Simulation summary

HfIn<sub>3</sub>N<sub>4</sub> (No. 221), under biaxial strain of -0.8% in the (110) plane by r2SCAN meta-GGA (remark: without LO-TO splitting) → top optical phonon 496 cm⁻¹
Mo<sub>2</sub>GeSi<sub>3</sub> (No. 99) by DFT (PBEsol) (remark: without LO-TO splitting) → top optical phonon 427 cm⁻¹